DFT results

We ran GGA-PBEsol on Ag2ZnSiSe4 (I-4) (remark: without LO-TO splitting) and found that its highest optical phonon frequency at Γ is 385 cm^-1.
When Ge2HfTiO6 (I4mm) is calculated with mBJ, the theoretical minimum vertical band gap is 3.222 eV.
When HfGe (Fm-3m) is calculated with optB86b-vdW, the bulk modulus K is 121 GPa.
When ZrNbO4 (P-4m2) is calculated with optB88-vdW (remark: doubtful: the cell isn't fully relaxed), the mean atomic volume is 11 Å3/atom.